| Compound | Symmetry | System | Theory | Remark | Result |
|---|---|---|---|---|---|
| AuInO2 | R-3m | - | DFT (r2SCAN) | - | cell volume per atom 14.8 Å³/atom |
| PtPdTe$_3$S | - | nickel dopant on a platinum site in a sheet, substitution level 1/4 | vdW-DF-cx | doubtful: it includes the strain energy of another functional's geometry | substitution energy 0.37 eV |